Relaxed structures from a DFT study of As on Al's site in GaAl3P4 (P-43m)

They can include metastable forms and reference structures, such as a clean host or a free molecule. Learned potentials proposed many of the starting structures, and made any amorphous part.

A periodic cell (Al17AsGa6P24, charge +2), relaxed in r2SCAN:
48
Lattice="-5.4726 -5.4726 5.4726 -5.4726 5.4726 5.4726 -5.4726 0 -10.9453" pbc="T T T"
P -6.838 1.381 -6.841
Al -8.193 -2.675 -5.495
Ga -10.906 0.017 -5.499
Ga -5.406 -0.002 -5.461
Al -8.227 2.801 -5.45
P -9.581 -4.092 -4.104
P -12.309 -1.373 -4.099
P -6.82 -1.355 -4.124
P -9.571 1.372 -4.115
Al -8.186 0.013 -2.785
As -10.949 -2.736 -2.735
Al -13.706 0.014 -2.689
Al -2.737 -0.007 -2.736
Al -10.946 2.743 -2.737
Al -5.486 2.731 -2.706
P -9.585 -1.372 -1.376
P -4.099 -1.373 -1.377
P -6.861 1.345 -1.36
P -12.322 1.373 -1.358
P -9.574 4.087 -1.366
Al -8.188 -2.788 0.013
Ga -10.989 0.017 0.027
Ga -5.474 -0.018 -0.014
Ga -0.068 -0.003 -0.01
Al -8.202 2.727 0.01
P -6.85 -1.372 1.348
P -9.582 -4.089 1.389
P -12.325 -1.35 1.395
P -9.564 1.343 1.356
P -4.137 1.375 1.371
P -6.848 4.098 1.376
Al -5.464 -2.74 2.705
Al -8.211 -0.026 2.736
Al -2.752 0.002 2.672
Al -10.921 2.732 2.72
Al -13.671 0.001 2.802
Al -5.498 2.732 2.754
P -6.836 -4.089 4.084
P -9.572 -1.373 4.124
P -4.095 -1.351 4.079
P -6.859 1.343 4.117
P -12.286 1.375 4.101
P -4.127 4.119 4.123
Al -8.234 -2.791 5.458
Ga -10.947 -0.018 5.486
Al -8.22 2.728 5.464
P -9.561 1.346 6.833
P -6.848 4.087 6.841

A periodic cell (Al17AsGa6P24), relaxed in r2SCAN with forces of up to 0.13 eV/Å left:
48
Lattice="-5.4726 -5.4726 5.4726 -5.4726 5.4726 5.4726 -5.4726 0 -10.9453" pbc="T T T"
P -6.912 1.28 -6.779
Al -8.198 -2.733 -5.476
Ga -5.458 -0.02 -5.45
Al -8.224 2.739 -5.468
P -9.521 -4.184 -4.166
P -6.84 -1.379 -4.09
P -9.581 1.37 -4.1
As -10.947 -2.736 -2.73
Al -5.473 -2.738 -2.72
Al -8.186 0.023 -2.741
Al -2.741 -0.01 -2.738
Al -10.947 2.739 -2.736
P -6.843 -4.108 -1.364
P -4.107 -1.369 -1.363
P -12.313 1.37 -1.372
P -6.83 1.386 -1.369
P -9.576 4.099 -1.369
P -9.494 -1.287 -1.29
Al -8.188 -2.738 0.017
Ga -10.953 0.018 0.021
Ga -5.477 0.001 -0.003
Al -8.209 2.736 -0.001
P -9.57 -4.104 1.37
P -12.307 -1.385 1.364
P -6.836 -1.358 1.383
P -9.578 1.387 1.377
P -4.108 1.366 1.364
P -6.842 4.104 1.364
Al -10.934 -2.733 2.731
Al -5.485 -2.739 2.74
Al -13.663 -0.021 2.745
Al -8.207 0.014 2.734
Al -2.764 -0.025 2.724
Al -5.477 2.733 2.723
P -6.853 -4.107 4.098
P -9.578 -1.355 4.087
P -4.115 -1.391 4.106
P -6.841 1.381 4.102
P -4.107 4.091 4.089
Ga -5.491 5.452 5.448
Al -8.232 -2.743 5.453
Ga -10.943 -0.002 5.473
Ga -5.464 0.011 5.455
Al -8.212 2.735 5.474
P -6.919 -1.304 6.772
P -9.587 1.381 6.841
P -6.846 4.098 6.841
Al -8.231 0.017 8.215

A periodic cell (Al17AsGa6P24, charge -2), relaxed in r2SCAN:
48
Lattice="-5.4726 -5.4726 5.4726 -5.4726 5.4726 5.4726 -5.4726 0 -10.9453" pbc="T T T"
Al -8.165 0.031 -8.219
P -6.919 1.21 -6.654
Al -8.207 -2.715 -5.454
Ga -10.904 0.087 -5.51
Ga -5.444 -0.042 -5.373
Al -8.177 2.747 -5.439
P -9.48 -4.233 -4.194
P -9.552 1.399 -4.081
P -12.291 4.101 -4.109
P -6.851 -1.385 -4.033
As -11.449 -3.184 -3.185
Al -5.48 -2.746 -2.698
Al -8.246 -0.022 -2.66
Al -2.718 0.011 -2.717
Al -13.675 0.078 -2.73
Al -10.943 2.739 -2.723
P -14.988 -1.407 -1.422
P -9.629 -1.393 -1.402
P -4.101 -1.363 -1.357
P -6.833 1.381 -1.358
P -6.851 -4.092 -1.329
P -12.302 1.4 -1.336
P -9.564 4.105 -1.341
Al -8.258 -2.658 -0.024
Ga -10.874 -0.016 -0.017
Ga -5.478 0.007 0.017
Al -8.193 2.738 0.018
P -9.546 -4.094 1.397
P -12.279 -1.355 1.387
P -6.861 -1.352 1.386
P -9.569 1.397 1.397
P -4.097 1.369 1.365
P -6.83 4.125 1.365
Al -10.935 -2.729 2.741
Al -5.451 2.75 2.698
Al -5.494 -2.713 2.756
Al -13.65 -0.007 2.761
Al -8.212 0.016 2.757
P -6.816 -4.111 4.115
P -9.562 -1.383 4.108
P -4.101 -1.362 4.096
P -6.83 1.429 4.07
Ga -5.428 5.423 5.428
Al -8.143 -2.74 5.529
Ga -10.92 0.011 5.47
Al -8.195 2.742 5.486
P -6.956 -1.12 6.688
P -9.598 1.42 6.858

A periodic cell (Al17AsGa6P24, charge -1, atomic moments summing to 0.3 μB), relaxed in r2SCAN with forces of up to 0.18 eV/Å left:
48
Lattice="-5.4726 -5.4726 5.4726 -5.4726 5.4726 5.4726 -5.4726 0 -10.9453" pbc="T T T"
P -6.939 1.234 -6.752
Al -8.208 -2.737 -5.472
Al -8.216 2.736 -5.47
Ga -5.465 -0.031 -5.438
P -9.492 -4.234 -4.19
P -6.853 -1.382 -4.073
P -9.577 1.384 -4.099
As -10.945 -2.914 -2.729
Al -5.483 -2.731 -2.713
Al -8.19 0.043 -2.725
Al -2.739 -0.004 -2.738
Al -10.949 2.734 -2.736
P -6.852 -4.102 -1.361
P -4.103 -1.368 -1.363
P -12.32 1.383 -1.371
P -6.811 1.395 -1.371
P -9.572 4.097 -1.368
P -9.508 -1.261 -1.315
Al -8.213 -2.706 -0.007
Ga -10.934 0.039 0.005
Ga -5.471 -0.006 0.002
Al -8.207 2.734 -0.005
P -9.565 -4.103 1.358
P -12.287 -1.382 1.352
P -6.848 -1.357 1.381
P -9.579 1.399 1.387
P -4.097 1.369 1.362
P -6.845 4.106 1.365
Al -10.924 -2.728 2.72
Al -13.649 -0.03 2.743
Al -8.211 0.014 2.736
Al -2.775 -0.034 2.728
Al -5.464 2.741 2.715
Al -5.496 -2.729 2.75
P -6.858 -4.103 4.111
P -9.572 -1.359 4.092
P -4.133 -1.385 4.118
P -6.84 1.396 4.085
Ga -5.484 5.443 5.434
Al -8.208 -2.709 5.481
Ga -10.947 -0.006 5.469
Ga -5.485 0.034 5.467
Al -8.213 2.732 5.477
P -6.907 -1.272 6.793
P -9.606 1.393 6.843
P -6.849 4.098 6.838
Al -8.228 0.038 8.197
P -9.565 -1.382 9.545

A periodic cell (Al17AsGa6P24, charge +1, atomic moments summing to 0.5 μB), relaxed in r2SCAN:
48
Lattice="-5.4726 -5.4726 5.4726 -5.4726 5.4726 5.4726 -5.4726 0 -10.9453" pbc="T T T"
P -6.875 1.33 -6.806
Al -8.195 -2.704 -5.488
Ga -5.433 -0.012 -5.455
Al -8.225 2.769 -5.458
P -9.544 -4.143 -4.14
P -6.831 -1.368 -4.106
P -9.576 1.371 -4.106
Al -8.189 0.015 -2.762
As -10.948 -2.738 -2.736
Al -2.737 -0.008 -2.736
Al -10.946 2.741 -2.736
Al -5.474 2.733 -2.725
P -4.103 -1.37 -1.368
P -12.317 1.37 -1.367
P -6.847 1.365 -1.365
P -9.575 4.094 -1.368
P -9.542 -1.332 -1.331
Al -8.188 -2.764 0.016
Ga -10.971 0.017 0.023
Ga -5.476 -0.007 -0.008
Ga -0.041 -0.012 -0.017
Al -8.206 2.732 0.005
P -9.575 -4.098 1.38
P -12.314 -1.368 1.379
P -6.843 -1.364 1.366
P -9.572 1.365 1.367
P -4.12 1.37 1.368
P -6.846 4.102 1.369
Al -5.476 -2.739 2.724
Al -8.21 -0.005 2.736
Al -2.755 -0.01 2.7
Al -10.933 2.734 2.738
Al -5.487 2.733 2.736
Al -13.665 -0.01 2.773
P -6.845 -4.098 4.094
P -9.578 -1.364 4.105
P -4.106 -1.369 4.093
P -12.301 1.37 4.106
P -6.848 1.363 4.107
P -4.117 4.103 4.106
Al -8.234 -2.764 5.456
Ga -10.944 -0.009 5.481
Ga -5.45 0.015 5.451
Al -8.214 2.732 5.468
P -6.882 -1.333 6.806
P -9.574 1.367 6.837
P -6.845 4.094 6.84
Al -8.234 0.015 8.235

A periodic cell (Al17AsGa6P24, charge -1, atomic moments summing to 0.5 μB), relaxed in r2SCAN:
48
Lattice="-5.4726 -5.4726 5.4726 -5.4726 5.4726 5.4726 -5.4726 0 -10.9453" pbc="T T T"
Al -8.203 -0.009 -8.212
P -6.914 1.231 -6.681
Al -8.215 -2.721 -5.453
Ga -10.915 0.044 -5.494
Ga -5.444 -0.051 -5.38
Al -8.206 2.74 -5.429
P -9.51 -4.22 -4.162
P -9.57 1.368 -4.075
P -4.092 1.369 -4.072
P -12.307 4.078 -4.1
P -6.862 -1.389 -4.044
As -11.553 -3.309 -3.268
Al -13.698 0.039 -2.709
Al -8.265 -0.048 -2.653
Al -2.742 -0.009 -2.714
Al -10.959 2.716 -2.715
Al -5.494 2.719 -2.727
P -9.657 -1.434 -1.411
P -4.117 -1.388 -1.358
P -6.855 1.357 -1.351
P -6.859 -4.105 -1.322
P -12.324 1.372 -1.33
P -9.581 4.085 -1.339
Al -8.271 -2.681 -0.022
Ga -10.895 -0.043 -0.019
Ga -5.494 -0.02 0.011
Al -8.21 2.717 0.024
P -12.311 -1.366 1.391
P -6.87 -1.373 1.385
P -4.122 1.346 1.369
P -9.584 1.366 1.391
P -6.85 4.101 1.38
Al -5.508 -2.743 2.746
Al -5.481 2.717 2.715
Al -13.664 -0.022 2.787
Al -8.228 -0.008 2.754
Al -10.966 2.703 2.764
P -6.839 -4.126 4.116
P -9.594 -1.393 4.105
P -4.122 -1.389 4.1
P -6.851 1.382 4.095
P -4.079 4.046 4.069
Ga -5.452 5.405 5.433
Al -8.21 -2.754 5.492
Ga -10.946 -0.014 5.482
Al -8.216 2.723 5.487
P -6.942 -1.213 6.737
P -9.602 1.38 6.859

A periodic cell (Al35AsGa12P48, charge +2), relaxed in r2SCAN:
96
Lattice="5.4726 10.9453 5.4726 5.4726 5.4726 -10.9453 -5.4726 10.9453 -5.4726" pbc="T T T"
P 1.352 17.795 -15.038
Al 2.757 16.402 -13.624
P 4.106 12.312 -12.31
P 1.372 15.032 -12.31
P 4.088 23.248 -12.316
Al -2.729 13.685 -10.956
Ga -0.006 10.946 -10.939
Al 2.751 13.677 -10.927
Ga 0.062 16.401 -10.916
Al 2.766 19.103 -10.918
P 4.104 9.585 -9.584
P 1.377 12.307 -9.572
P -1.365 15.062 -9.59
P 4.108 15.055 -9.573
P 1.377 17.791 -9.552
P 4.099 20.53 -9.583
P 6.84 23.255 -9.573
As 5.474 8.229 -8.208
Al -2.748 10.958 -8.209
Al 2.715 10.968 -8.153
Al 0.007 13.691 -8.201
Al 5.476 13.699 -8.205
Al 2.751 16.412 -8.191
Al 0.007 19.164 -8.191
Al 5.474 19.15 -8.208
Al 2.731 21.884 -8.206
Al 5.471 24.612 -8.21
P 4.122 6.853 -6.853
P 1.344 9.589 -6.833
P 6.84 9.578 -6.834
P -1.39 12.331 -6.833
P 4.098 12.34 -6.839
P 1.368 15.057 -6.836
P 6.841 15.059 -6.842
P 4.103 17.798 -6.838
P 1.371 20.529 -6.833
P 6.847 20.535 -6.835
P 4.103 23.256 -6.847
Ga -0.001 5.487 -5.482
Al -2.749 8.212 -5.465
Al 2.722 8.271 -5.457
Ga -0.012 10.972 -5.457
Al -2.722 13.743 -5.485
Al 2.73 13.702 -5.456
Al 8.195 13.675 -5.488
Ga 0.015 16.443 -5.475
Ga 5.46 16.416 -5.479
Ga 10.884 16.401 -5.499
Al 8.181 19.109 -5.498
Al 2.737 19.161 -5.465
Ga 5.414 10.974 -5.446
P 1.38 6.858 -4.121
P -1.385 9.593 -4.103
P 4.101 9.585 -4.082
P 1.371 12.324 -4.098
P 6.845 12.306 -4.113
P 9.57 15.035 -4.107
P -1.347 15.057 -4.108
P 4.105 15.06 -4.097
P 1.372 17.804 -4.092
P 6.823 17.795 -4.103
P 4.095 20.535 -4.097
Al 8.189 16.405 -2.79
Al -2.728 5.471 -2.741
Al 2.753 5.497 -2.749
Al 0.007 8.222 -2.733
Al 2.736 10.968 -2.719
Al 0.017 13.692 -2.73
Al 5.478 13.69 -2.744
Al 2.736 16.427 -2.733
Al -0.011 19.159 -2.733
Al 5.454 19.164 -2.735
P 1.376 4.117 -1.394
P 4.106 6.853 -1.37
P 1.372 9.586 -1.37
P -1.35 12.317 -1.367
P 4.113 12.335 -1.368
P 1.375 15.057 -1.367
P 6.856 15.068 -1.371
P 4.095 17.804 -1.365
P 1.363 20.537 -1.357
Ga 0.061 5.505 -0.024
Al 2.751 8.23 -0.007
Ga 0.015 10.942 0.014
Ga 5.475 10.957 -0.001
Al 2.741 13.689 0
Ga 0.003 16.416 -0.005
P 1.376 6.867 1.368
P 4.111 9.586 1.367
P 1.374 12.325 1.37
P 6.847 12.33 1.362
P 4.112 15.061 1.36
Al 2.757 5.49 2.683
Al 2.729 10.94 2.722
Al 5.475 13.69 2.717
P 4.098 12.325 4.081

A periodic cell (Al35AsGa12P48), relaxed in r2SCAN with forces of up to 0.11 eV/Å left:
96
Lattice="5.4726 10.9453 5.4726 5.4726 5.4726 -10.9453 -5.4726 10.9453 -5.4726" pbc="T T T"
Al 0.001 13.682 -13.681
P 4.093 12.316 -12.314
P 1.366 15.057 -12.314
Ga 0.002 10.944 -10.946
Al 2.734 13.682 -10.945
Ga -0.005 16.399 -10.921
Al 2.747 19.153 -10.933
P 4.046 9.646 -9.634
P 1.375 12.314 -9.579
P -1.371 15.033 -9.561
P 4.103 15.049 -9.578
P 1.368 17.788 -9.575
P 6.842 17.786 -9.572
P 4.109 20.523 -9.571
Al 0 8.209 -8.206
As 5.481 8.179 -8.198
Al -2.732 10.943 -8.212
Al 2.726 10.957 -8.195
Al 0.009 13.675 -8.215
Al 5.473 13.684 -8.209
Al 2.736 16.414 -8.209
Al 5.473 19.151 -8.208
Al 2.736 21.887 -8.204
P -1.359 12.317 -6.863
P 1.366 9.58 -6.837
P 6.912 9.675 -6.773
P 4.1 12.324 -6.84
P 1.367 15.047 -6.846
P 6.841 15.048 -6.841
P 4.102 17.787 -6.847
P 1.367 20.519 -6.841
P 6.838 20.515 -6.845
P 4.102 23.263 -6.843
P 3.986 6.759 -6.744
Ga 0 5.475 -5.467
Ga -0.008 10.949 -5.473
Ga 5.465 10.974 -5.45
Al -2.706 13.689 -5.504
Al 2.733 13.686 -5.469
Al 8.212 13.684 -5.469
Ga 0.004 16.42 -5.479
Ga 5.469 16.415 -5.471
Al 8.2 19.142 -5.482
Al 2.739 19.152 -5.475
Al 2.734 24.622 -5.468
Al 2.704 8.216 -5.441
P -4 12.234 -4.21
P 1.355 6.843 -4.085
P -1.354 9.561 -4.107
P 4.1 9.581 -4.103
P 1.369 12.314 -4.103
P 6.846 12.329 -4.086
P 4.103 15.046 -4.1
P -1.367 15.053 -4.111
P 9.58 15.057 -4.103
P 1.375 17.784 -4.109
P 6.84 17.785 -4.101
P 4.107 20.519 -4.106
Al 0.002 2.737 -2.738
Al 2.736 5.47 -2.741
Al -0.007 8.202 -2.728
Al 5.47 8.209 -2.737
Al -2.713 10.921 -2.739
Al 2.729 10.939 -2.733
Al -0.001 13.681 -2.74
Al 5.462 13.677 -2.724
Al -2.713 16.441 -2.746
Al 2.735 16.414 -2.736
Al 8.179 16.389 -2.734
Al 0.012 19.149 -2.746
P 1.371 4.106 -1.372
P 4.098 6.844 -1.374
P 1.362 9.574 -1.369
P -1.374 12.317 -1.374
P 4.09 12.312 -1.369
P 1.366 15.046 -1.371
P 6.824 15.034 -1.359
P -1.359 17.803 -1.372
P 4.104 17.785 -1.373
P 1.379 20.507 -1.386
Ga 0.012 5.489 -0.012
Al 2.739 8.214 -0.003
Ga -0.001 10.946 0
Ga 5.47 10.946 -0.002
Al 2.732 13.68 0.003
Ga 0.002 16.42 -0.001
Al 2.74 19.149 -0.001
Ga 0.004 21.87 -0.028
P 1.373 6.85 1.368
P 4.108 9.574 1.368
P 6.84 12.311 1.372
P 4.102 15.047 1.368
P 1.372 17.788 1.372
Al 2.738 10.938 2.734
Al 2.736 16.411 2.737
P 4.104 12.314 4.097

A periodic cell (Al35AsGa12P48, charge -1, atomic moments summing to 0.4 μB), relaxed in r2SCAN with forces of up to 0.13 eV/Å left:
96
Lattice="5.4726 10.9453 5.4726 5.4726 5.4726 -10.9453 -5.4726 10.9453 -5.4726" pbc="T T T"
Al 2.739 10.945 -13.675
Al 0.011 13.698 -13.674
P 4.092 12.329 -12.313
P 1.372 15.073 -12.306
P 4.1 17.808 -12.313
P 4.1 23.274 -12.313
Al 2.692 19.194 -10.986
Al 2.745 8.223 -10.942
Ga 0.013 10.947 -10.946
Al -2.736 13.678 -10.941
Al 2.738 13.693 -10.942
Ga -0.005 16.407 -10.891
Ga 5.468 21.903 -10.942
P 4.026 9.713 -9.652
P 1.374 12.33 -9.581
P -1.373 15.028 -9.551
P 4.105 15.069 -9.575
P 1.373 17.807 -9.57
P 6.845 17.794 -9.568
P 4.085 20.526 -9.593
P 6.846 23.268 -9.568
As 5.2 7.886 -8.468
Al 2.727 5.466 -8.185
Al 0.016 8.216 -8.2
Al -2.727 10.94 -8.213
Al 8.184 10.937 -8.173
Al 2.74 10.984 -8.191
Al 0.008 13.672 -8.216
Al 5.477 13.703 -8.203
Al 2.734 16.431 -8.208
Al 5.46 19.166 -8.223
Al 2.741 21.901 -8.21
P 6.798 9.58 -6.884
P -1.351 12.317 -6.867
P 6.831 20.516 -6.859
P 1.38 9.586 -6.831
P 4.112 12.343 -6.831
P 1.367 15.055 -6.848
P 6.852 15.068 -6.831
P 4.108 17.797 -6.843
P 1.372 20.533 -6.84
P 4.111 23.269 -6.842
P 3.947 6.731 -6.653
Ga 0.008 5.472 -5.469
Al -2.725 8.204 -5.472
Ga 5.513 10.944 -5.499
Ga -0.002 10.952 -5.473
Al -2.685 13.696 -5.502
Al 2.738 13.695 -5.471
Al 8.228 13.703 -5.454
Ga 0.001 16.424 -5.477
Ga 5.481 16.433 -5.46
Al 2.744 19.164 -5.475
Al 2.708 8.231 -5.407
P -3.927 12.203 -4.247
P 1.347 6.846 -4.074
P -1.345 9.559 -4.107
P 4.107 9.609 -4.096
P 1.366 12.33 -4.101
P 6.849 12.329 -4.099
P -1.369 15.072 -4.103
P 4.105 15.057 -4.099
P 9.6 15.08 -4.094
P 1.379 17.788 -4.117
P 6.857 17.8 -4.092
P 4.118 20.524 -4.106
Al 0.01 2.745 -2.725
Al 2.737 5.477 -2.735
Al -0.01 8.202 -2.728
Al 5.467 8.225 -2.74
Al -2.692 10.93 -2.738
Al 2.731 10.956 -2.732
Al -0.008 13.695 -2.741
Al 5.464 13.671 -2.732
Al 2.74 16.424 -2.735
Al 0.005 19.137 -2.748
P 1.376 4.118 -1.361
P 4.101 6.857 -1.373
P 1.363 9.583 -1.372
P 4.089 12.323 -1.362
P 6.822 15.025 -1.367
P 1.369 15.059 -1.368
P 4.113 17.79 -1.371
P 1.386 20.485 -1.405
Ga 0.016 5.517 0.007
Al 2.737 8.223 0.002
Ga -0.001 10.961 -0.002
Ga 5.471 10.952 0.004
Al 2.732 13.692 0.008
Ga 0.043 21.874 -0.029
P 1.383 6.87 1.383
P 4.108 9.583 1.372
P 6.843 12.317 1.376
P 4.107 15.053 1.375
Al 2.751 10.958 2.747
P 4.119 12.325 4.115

A periodic cell (Al35AsGa12P48, charge +1, atomic moments summing to 0.5 μB), relaxed in r2SCAN:
96
Lattice="5.4726 10.9453 5.4726 5.4726 5.4726 -10.9453 -5.4726 10.9453 -5.4726" pbc="T T T"
Al 2.76 16.398 -13.653
P 4.097 12.317 -12.318
P 1.368 15.044 -12.314
Ga -0.003 10.947 -10.946
Al 2.743 13.682 -10.937
Ga 0.03 16.399 -10.919
Al 2.754 19.128 -10.925
P 4.07 9.626 -9.615
P 1.372 12.314 -9.578
P -1.37 15.048 -9.578
P 4.104 15.054 -9.576
P 1.371 17.789 -9.564
P 4.101 20.527 -9.578
As 5.475 8.203 -8.206
Al 2.72 10.969 -8.178
Al 0.005 13.684 -8.206
Al 5.475 13.695 -8.208
Al 2.743 16.414 -8.199
Al 0.002 19.158 -8.197
Al 5.473 19.15 -8.209
Al 2.735 21.888 -8.204
Al 5.473 24.618 -8.21
P 4.05 6.804 -6.79
P 1.362 9.583 -6.841
P 6.875 9.628 -6.802
P -1.375 12.317 -6.848
P 4.101 12.332 -6.842
P 1.368 15.053 -6.84
P 6.844 15.054 -6.84
P 4.1 17.796 -6.841
P 1.369 20.525 -6.839
P 6.843 20.525 -6.84
P 4.099 23.264 -6.843
Ga -0.004 10.956 -5.468
Al -2.711 13.716 -5.496
Al 2.734 13.694 -5.464
Al 8.204 13.681 -5.477
Ga 0.005 16.427 -5.476
Ga 5.467 16.419 -5.477
Ga 10.918 16.401 -5.498
Al 8.192 19.127 -5.489
Al 2.734 19.158 -5.469
Al 2.712 8.244 -5.445
Ga 5.44 10.976 -5.448
P -4.05 12.274 -4.157
P 1.367 6.844 -4.104
P -1.37 9.578 -4.107
P 4.105 9.582 -4.094
P 1.372 12.317 -4.104
P 6.846 12.319 -4.098
P 9.577 15.046 -4.105
P -1.361 15.054 -4.104
P 4.107 15.055 -4.101
P 1.372 17.788 -4.101
P 6.834 17.793 -4.101
P 4.104 20.527 -4.105
Al -2.715 16.441 -2.764
Al 8.187 16.4 -2.763
Al 2.743 5.48 -2.741
Al 0.003 8.215 -2.734
Al 2.734 10.952 -2.728
Al 0.011 13.686 -2.736
Al 5.469 13.685 -2.733
Al 2.736 16.417 -2.735
Al 0.001 19.155 -2.742
Al 5.462 19.159 -2.734
Al 2.733 21.889 -2.74
P 1.369 4.11 -1.378
P 4.099 6.846 -1.371
P 1.368 9.581 -1.368
P -1.363 12.321 -1.372
P 4.103 12.319 -1.369
P 1.369 15.053 -1.367
P 6.844 15.054 -1.367
P -1.371 17.791 -1.369
P 4.101 17.791 -1.372
P 1.369 20.522 -1.369
Ga 0.032 5.502 -0.022
Al 2.743 8.221 -0.002
Ga 0.005 10.947 0.005
Ga 5.473 10.948 0
Al 2.739 13.685 -0.002
Al 8.206 13.68 0
Ga 0.002 16.419 -0.001
Ga 5.47 16.422 -0.003
Al 2.735 19.153 -0.001
P 1.372 6.856 1.37
P 4.106 9.582 1.37
P 1.372 12.321 1.368
P 6.843 12.316 1.371
P 4.103 15.055 1.366
P 1.371 17.79 1.368
Al 2.731 10.942 2.729
Al 5.474 13.687 2.724
Al 2.735 16.416 2.732
P 4.102 12.32 4.091

A periodic cell (Al17AsGa6P24, charge +2), relaxed in HSE06:
48
Lattice="-5.4726 -5.4726 5.4726 -5.4726 5.4726 5.4726 -5.4726 0 -10.9453" pbc="T T T"
P -6.827 1.392 -6.855
Al -8.196 -2.676 -5.493
Ga -10.905 0.017 -5.499
Ga -5.411 -0.008 -5.46
Al -8.226 2.797 -5.452
P -9.59 -4.085 -4.091
P -12.309 -1.378 -4.089
P -6.828 -1.357 -4.118
P -9.571 1.375 -4.114
Al -8.188 0.018 -2.784
As -10.946 -2.724 -2.738
Al -13.711 0.02 -2.688
Al -2.739 -0.01 -2.737
Al -10.948 2.745 -2.736
Al -5.481 2.729 -2.712
P -9.587 -1.38 -1.38
P -4.098 -1.376 -1.374
P -12.326 1.374 -1.358
P -6.86 1.351 -1.365
P -9.571 4.091 -1.37
Al -8.183 -2.787 0.02
Ga -10.989 0.02 0.027
Ga -5.477 -0.017 -0.014
Ga -0.063 -0.007 -0.016
Al -8.204 2.725 0.009
P -9.58 -4.094 1.383
P -12.324 -1.357 1.389
P -6.847 -1.373 1.355
P -9.567 1.347 1.361
P -4.126 1.371 1.37
P -6.851 4.097 1.374
Al -5.468 -2.743 2.714
Al -8.21 -0.022 2.736
Al -2.753 -0.002 2.677
Al -10.926 2.732 2.727
Al -5.495 2.731 2.745
Al -13.664 -0.003 2.797
P -6.844 -4.094 4.091
P -9.572 -1.374 4.117
P -4.095 -1.355 4.083
P -6.853 1.346 4.113
P -12.294 1.372 4.105
P -4.121 4.112 4.117
Al -8.238 -2.786 5.455
Ga -10.943 -0.018 5.486
Al -8.216 2.726 5.464
P -9.563 1.354 6.837
P -6.847 4.092 6.841

A periodic cell (Al17AsGa6P24, charge +1, net moment 1 μB), relaxed in HSE06:
48
Lattice="-5.4726 -5.4726 5.4726 -5.4726 5.4726 5.4726 -5.4726 0 -10.9453" pbc="T T T"
P -6.875 1.33 -6.806
Al -8.195 -2.704 -5.488
Ga -5.433 -0.012 -5.455
Al -8.225 2.769 -5.458
P -9.544 -4.143 -4.14
P -6.831 -1.368 -4.106
P -9.576 1.371 -4.106
Al -8.189 0.015 -2.762
As -10.948 -2.738 -2.736
Al -2.737 -0.008 -2.736
Al -10.946 2.741 -2.736
Al -5.474 2.733 -2.725
P -4.103 -1.37 -1.368
P -12.317 1.37 -1.367
P -6.847 1.365 -1.365
P -9.575 4.094 -1.368
P -9.542 -1.332 -1.331
Al -8.188 -2.764 0.016
Ga -10.971 0.017 0.023
Ga -5.476 -0.007 -0.008
Ga -0.041 -0.012 -0.017
Al -8.206 2.732 0.005
P -9.575 -4.098 1.38
P -12.314 -1.368 1.379
P -6.843 -1.364 1.366
P -9.572 1.365 1.367
P -4.12 1.37 1.368
P -6.846 4.102 1.369
Al -5.476 -2.739 2.724
Al -8.21 -0.005 2.736
Al -2.755 -0.01 2.7
Al -10.933 2.734 2.738
Al -5.487 2.733 2.736
Al -13.665 -0.01 2.773
P -6.845 -4.098 4.094
P -9.578 -1.364 4.105
P -4.106 -1.369 4.093
P -12.301 1.37 4.106
P -6.848 1.363 4.107
P -4.117 4.103 4.106
Al -8.234 -2.764 5.456
Ga -10.944 -0.009 5.481
Ga -5.45 0.015 5.451
Al -8.214 2.732 5.468
P -6.882 -1.333 6.806
P -9.574 1.367 6.837
P -6.845 4.094 6.84
Al -8.234 0.015 8.235

A periodic cell (Al17AsGa6P24), relaxed in HSE06:
48
Lattice="-5.4726 -5.4726 5.4726 -5.4726 5.4726 5.4726 -5.4726 0 -10.9453" pbc="T T T"
P -6.912 1.28 -6.779
Al -8.198 -2.733 -5.476
Ga -5.458 -0.02 -5.45
Al -8.224 2.739 -5.468
P -9.521 -4.184 -4.166
P -6.84 -1.379 -4.09
P -9.581 1.37 -4.1
As -10.947 -2.736 -2.73
Al -5.473 -2.738 -2.72
Al -8.186 0.023 -2.741
Al -2.741 -0.01 -2.738
Al -10.947 2.739 -2.736
P -6.843 -4.108 -1.364
P -4.107 -1.369 -1.363
P -12.313 1.37 -1.372
P -6.83 1.386 -1.369
P -9.576 4.099 -1.369
P -9.494 -1.287 -1.29
Al -8.188 -2.738 0.017
Ga -10.953 0.018 0.021
Ga -5.477 0.001 -0.003
Al -8.209 2.736 -0.001
P -9.57 -4.104 1.37
P -12.307 -1.385 1.364
P -6.836 -1.358 1.383
P -9.578 1.387 1.377
P -4.108 1.366 1.364
P -6.842 4.104 1.364
Al -10.934 -2.733 2.731
Al -5.485 -2.739 2.74
Al -13.663 -0.021 2.745
Al -8.207 0.014 2.734
Al -2.764 -0.025 2.724
Al -5.477 2.733 2.723
P -6.853 -4.107 4.098
P -9.578 -1.355 4.087
P -4.115 -1.391 4.106
P -6.841 1.381 4.102
P -4.107 4.091 4.089
Ga -5.491 5.452 5.448
Al -8.232 -2.743 5.453
Ga -10.943 -0.002 5.473
Ga -5.464 0.011 5.455
Al -8.212 2.735 5.474
P -6.919 -1.304 6.772
P -9.587 1.381 6.841
P -6.846 4.098 6.841
Al -8.231 0.017 8.215
